Q: What does DFT-PBEsol give for tetragonal TlSb2O4Br (space group P4/mmm)?
A: The bulk modulus is 78 GPa.